Computed values

PBEsol run on Sc2Se3 (Fddd), (001) surface, 17.1 Å film finished: EA = 4.51 eV
r²SCAN run on SnHgCs2Te4 (I-42m, no. 121), (100) surface, 9.0 Å slab finished: EA = 3.77 eV
N12 run on Cu2SrSe2 (P-3m1, no. 164), (11-20) surface, 10.3 Å slab finished: EA = 2.68 eV
r²SCAN run on AgFeKF6 (C2, no. 5), (100) surface, 11.8 Å slab finished: EA = 7.00 eV
rVV10 run on HBiSe2O6 (Cc, no. 9), sheet, 2 layers thick (remark: doubtful) finished: EA = 2.63 eV
WC run on nickel stannate (R-3, no. 148), (0001) surface, 9.2 Å slab finished: EA = 5.42 eV
HSE06 run on ZrP2O7 (Pnnm), (001) surface, 10.9 Å film finished: EA = 4.83 eV
LDA run on LiKS (P63/mmc, no. 194), (11-20) surface, 10.4 Å slab finished: EA = 2.29 eV
PBEsol run on PtSiS, (100) film, ~9 Å thick, outermost S replaced by Se finished: EA = 4.73 eV
r²SCAN run on Ba4SiCl4 (C2/m, no. 12), (010) surface, 9.3 Å slab finished: EA = 1.66 eV
PBEsol run on CsCNSe (Pnma, no. 62), (100) surface, 4.0 Å slab finished: EA = 1.67 eV
N12 run on In3NP2 (Cmc21, no. 36), (110) surface, 3.8 Å slab finished: EA = 3.21 eV
HSE06 run on PdCsO6I (P312, no. 149), (11-20) surface, 10.3 Å slab finished: EA = 5.04 eV
HSE06 run on AlBaLiF6 (P312, no. 149), (11-20) surface, 10.3 Å slab finished: EA = 1.37 eV
HSE06+D3 run on Bi2ScSbSe6 (Cm, no. 8), sheet, 2 layers thick (remark: doubtful) finished: EA = 5.11 eV
HSE06 run on AgNiO2 (C2/m), (100) surface, 10.4 Å film (remark: doubtful: this k-mesh is coarse for a metal) finished: EA = 4.94 eV
r²SCAN+SOC run on Cs2Al2P2S (C2/m), (010) surface, 4.0 Å film finished: EA = 1.27 eV
PBEsol run on BiTeS (C2/m, no. 12), (001) surface, 22.5 Å slab finished: EA = 4.36 eV
PBEsol+D3(BJ) run on Zn3MgO4 (I4/mmm, no. 139), (100) surface, 4.3 Å slab finished: EA = 3.41 eV
r²SCAN run on Na3BrI2 (I4/mmm, no. 139), (110) surface, 12.6 Å slab finished: EA = 1.72 eV
HISS run on Hg2CdTe3 (Cc, no. 9), (010) surface, 13.8 Å slab finished: EA = 4.20 eV
MS0 run on CsAsH (C2/m), (010) surface, 5.6 Å film finished: EA = 0.67 eV
rSCAN run on lithium orthoantimonate (P2/c, no. 13), (010) surface, 12.2 Å slab finished: EA = 4.25 eV
r²SCAN+rVV10 run on Al2Ga3As3Sb2 (Cm, no. 8), (010) surface, 8.3 Å slab finished: EA = 4.06 eV
SCAN run on magnesium metagermanate ilmenite, (10-11) surface, 4.1 Å slab finished: EA = 2.20 eV
r²SCAN run on Li2HCl (R-3m), (11-20) surface, 11.6 Å film finished: EA = 1.40 eV
mTASK run on Te2As2Se (R-3m, no. 166), sheet, 3 layers thick finished: EA = 3.52 eV
r²SCAN run on Sn2Pb3SSe4 (I4/mmm, no. 139), (100) surface, 4.2 Å slab finished: EA = 3.30 eV
r²SCAN+D3(BJ) run on ZnCdMg2Se4 (Cm, no. 8), (010) surface, 4.2 Å slab finished: EA = 3.23 eV
HSE06 run on thallium gallium diselenide (I4/mcm, no. 140), (100) surface, 4.0 Å slab finished: EA = 4.62 eV
TASK run on silver metaborate (I-42d, no. 122), (110) surface, 4.9 Å slab finished: EA = 2.41 eV
PBEsol run on ScYRb2S4, (11-20) film, ~8 Å thick, outermost Rb replaced by Cs finished: EA = 2.15 eV